Computed values

Compound  Space group  Theory  Bulk modulus K [GPa]
Al₃P₂As  I4̄m2  PBEsol  82